DFT results

PET-OMAD-S (machine-learned potential) gives Al1 N4 Sc2 Y1 [Cm] ((100) biaxial strain, ε = +0.75%) a ΔE vs. the undeformed cell of 1.575 meV atom⁻¹ and an average in-plane stress (tensile positive) of 3.019 GPa.
PET-OMat-S (machine-learned potential) predicts that Ag3 As1 Ca3 P2 [P-6] (-2% [1-100] uniaxial strain) has a ΔE vs. the undeformed cell of 2.429 meV atom⁻¹ and a uniaxial normal stress (compression negative) of -1.899 GPa.
PET-OMat-S+D3(BJ) (machine-learned potential) predicts that Mo1 S1 Te1 [R3m] ((0001)-plane biaxial strain: +3.6%, cell clamped out of plane) has a ΔE vs. the undeformed cell of 36.30 meV atom⁻¹ and an average in-plane stress (tensile positive) of 7.474 GPa.
EAM (force field) predicts that 4H-Cu (+0.5% [11-20] uniaxial strain) has a ΔE vs. the undeformed cell of 0.108 meV atom⁻¹ and a uniaxial normal stress (compression negative) of 0.577 GPa.